First-principles data

compound  system  method  remark  shortest Au–O bond length, q = +3 [Å]  shortest Au–O bond length, q = +1 [Å]
tetragonal BTO  Au interstitial defect (Au_i)  DFT (r2SCAN)  the perfect host is probably unstable at 0 K  1.99  1.95